First-principles data

When a free-standing (110) film of 8 cation layers cut from monoclinic (P21/c) Hf0.5Zr0.5O2 (Hf and Zr in alternate planes, with 1 × (3 O replaced by 2 N) on each face per 38 Å² cell) is calculated with r²SCAN+rVV10 (remark: not checked against measurements), the mean cation–anion bond length in cation layer 1 (numbered from the higher-vacuum-level side) is 2.057 angstrom, the mean cation–anion bond length in cation layer 2 (numbered from the higher-vacuum-level side) is 2.135 angstrom, the mean cation–anion bond length in cation layer 3 (numbered from the higher-vacuum-level side) is 2.150 angstrom, the mean cation–anion bond length in cation layer 4 (numbered from the higher-vacuum-level side) is 2.135 angstrom, the mean cation–anion bond length in cation layer 5 (numbered from the higher-vacuum-level side) is 2.136 angstrom and the mean cation–anion bond length in cation layer 6 (numbered from the higher-vacuum-level side) is 2.148 angstrom.